[DFT (r2SCAN)] Y3Al2Ge2 in Immm: Y 4d orbital occupancy per atom = 2.1, barycentre of the filled part of the Y 4d band referenced to the Fermi energy = -1.87 eV, Al 3p orbital occupancy per atom = 2.2, barycentre of the filled part of the Al 3p band referenced to the Fermi energy = -3.02 eV, Ge 4s orbital occupancy per atom = 1.3, barycentre of the filled part of the Ge 4s band referenced to the Fermi energy = -8.94 eV
[DFT (r2SCAN)] orthorhombic GaIn₂AuBa in #44: calculated bandgap energy = 0.00 eV
[DFT (r2SCAN)] tetragonal Al₂Ni in #139: formation energy = -0.48 eV per atom
[DFT (r2SCAN)] trigonal Mn₂CaP₂ in #164: single-crystal elastic constant C11 = 123 GPa, single-crystal elastic constant C12 = 39.1 GPa, single-crystal elastic constant C13 = 32.1 GPa, single-crystal elastic constant C33 = 128 GPa, single-crystal elastic constant C44 = 51.3 GPa, single-crystal elastic constant C14 = 5.8 GPa
[DFT (r2SCAN)] RuAl8 in I4/mmm: ρλ along the worst axis = 11.7 ×10⁻¹⁶ Ω m²
[r2SCAN+U] monoclinic Cr₂CuO₅ in #15: principal EFG component Vzz at the Cu site = -7.85 ×10²¹ V/m², asymmetry parameter of the electric field gradient at Cu = 0.50, absolute value of eQV_zz/h at the copper nucleus = 41.8 MHz, highest nuclear quadrupole resonance frequency of copper = 21.7 MHz, principal EFG component Vzz at the Cr site = -3.24 ×10²¹ V/m², asymmetry parameter of the electric field gradient at Cr = 1
[DFT (r2SCAN)] orthorhombic RuZrP in #62: Zr 4d orbital occupancy per atom = 3.1, barycentre of the filled part of the Zr 4d band referenced to the Fermi energy = -2.80 eV, Ru 4d orbital occupancy per atom = 7.4, barycentre of the filled part of the Ru 4d band referenced to the Fermi energy = -2.84 eV, P 3p orbital occupancy per atom = 3.5, barycentre of the filled part of the P 3p band referenced to the Fermi energy = -4.97 eV
[DFT (r2SCAN)] triclinic Sn₂CoY in #2: magnitude of the spin contribution to the cobalt magnetic moment in the presence of SOC = 1.11 μ_B
[DFT (r2SCAN)] orthorhombic Os₂GdCP in #63: ρλ along the worst axis = 44.1 ×10⁻¹⁶ Ω m²
[DFT (r2SCAN)] tetragonal Nb₅Ge₃: lightness (L*) = 78, a* (CIELAB colour) = 1, CIELAB b* = 3, colour coordinate C* (CIELAB) = 3
[r2SCAN+rVV10] Ni2(m-dobdc) (C₈H₂Ni₂O₆): Ni 3d orbital occupancy per atom = 8.3, mean energy of the filled nickel 3d states measured from the valence band edge = -1.99 eV, H 1s orbital occupancy per atom = 0.7, mean energy of the filled hydrogen 1s states measured from the valence band edge = -5.84 eV, C 2p orbital occupancy per atom = 2.4, mean energy of the filled carbon 2p states measured from the valence band edge = -5.41 eV
[DFT (r2SCAN)] cubic ZnIrCoGe in #216: formation energy = -0.14 eV per atom
[r2SCAN+U] manganostibite (Mn₇SbO₁₂As): energy above the hull (EAH) = 0.0 meV/atom, density ρ = 5.01 g/cc, SOC-corrected formation energy = -1.928 eV per atom; vs experiment: density = 5.14 g/cm³ (manganostibite, single crystal, X-ray density for ideal formula, X-ray diffraction)
[DFT (r2SCAN)] tetragonal Sn₂PdMgSr in #129: Im ε_inter at ħω = 0.5 eV = 60, Im ε_inter at ħω = 0.75 eV = 37, Im ε_inter at ħω = 1 eV = 26, Im ε_inter at ħω = 1.25 eV = 18, Im ε_inter at ħω = 1.5 eV = 15, Im ε_inter at ħω = 2 eV = 11
[r2SCAN+U+rVV10] orthorhombic TiInCs₂Cl₆ in #71: mean energy of the filled titanium 3d states measured from the valence band edge = -2.49 eV, Cl 3p orbital occupancy per atom = 5.6, mean energy of the filled chlorine 3p states measured from the valence band edge = -3.16 eV
[DFT (r2SCAN)] tetragonal Hf₂Ce₂O₅S₂ in #139: hole effective mass in the ab plane = 2.9 m0
[DFT (r2SCAN)] Ba2LuCu3O6 in P4/mmm: net magnetic moment μ = 0.00 μB/atom
[r2SCAN+rVV10] Cs2Pt3S4 in Fmmm: Pugh's ductility index (B/G) = 2.45, P-wave velocity VP = 2.68 km s⁻¹, shear sound velocity = 1.38 km s⁻¹, Debye velocity = 1.54 km s⁻¹, Debye temperature (ΘD) = 154 K, minimum phonon thermal conductivity = 0.34 W/(m K)
[r2SCAN+rVV10] monoclinic P₄O₈ in #15: volume per atom = 13.2 Å³/atom
[DFT (r2SCAN)] Ca2MgAu2Al3 in Cm: partial DOS of Ca 3d states at EF per eV and Ca atom = 0.40, partial DOS of Au 5d states at EF per eV and Au atom = 0.058, partial DOS of Al 3p states at EF per eV and Al atom = 0.42
[DFT (r2SCAN)] tetragonal NiVBaP₂ in #119: logarithmic volume derivative of the magnetic moment = 1.55, bulk modulus under hydrostatic loading = 77.2 GPa
[DFT (r2SCAN)] tetragonal Co₄LaGe₆ in #121: ρλ along the worst axis = 80.1 ×10⁻¹⁶ Ω m²
[DFT (r2SCAN)] Heusler ZnCo₂Ge: Im ε_inter at ħω = 3 eV = 8.7, Im ε_inter at ħω = 5 eV = 12
[DFT (r2SCAN)] orthorhombic ordered Sr₀.₅Ca₀.₅PdIn₂ in #38: absolute value of eQV_zz/h at the calcium nucleus = 2.60 MHz, highest nuclear quadrupole resonance frequency of calcium = 0.519 MHz
[DFT (r2SCAN)] trigonal Cd₂Na₁₄O₉ in #147: bulk modulus = 56 GPa
[hybrid DFT (HSE06)] tetragonal SnBaTl₂Se₄ in #121: calculated direct gap Eg^dir = 1.49 eV, calculated band-gap energy (incl. SOC) = 1.18 eV, calculated lowest direct bandgap including spin-orbit interaction = 1.31 eV
[GW (G0W0 from HSE06)] trigonal SnAs₄Te₇ in #164: calculated bandgap energy = 0.50 eV
[DFT (r2SCAN)] orthorhombic Ag₃MgBa₂ in #69: volume per atom = 31.4 Å³/atom
[DFT (r2SCAN)] cubic PuAcCs₂O₆ in #225: dNN(Pu–O) = 2.02 Å, dNN(Ac–O) = 2.51 Å, dNN(Cs–O) = 3.21 Å
[DFT (r2SCAN)] La2Nb2O5S2 in I4/mmm: mean Bader charge on lanthanum atoms = 2.00 e, mean Bader charge on niobium atoms = 2.46 e, mean Bader charge on oxygen atoms = -1.27 e, mean Bader charge on sulfur atoms = -1.30 e
[DFT (r2SCAN)] tetragonal Zn₃TaHf₄ in #123: volume per atom = 18.4 Å³/atom
[DFT (r2SCAN)] tetragonal Ir₂CeGe₂ in #129: R at λ = 450 nm = 47 %, R at λ = 550 nm = 52 %, R at λ = 633 nm = 51 %, R at λ = 650 nm = 50 %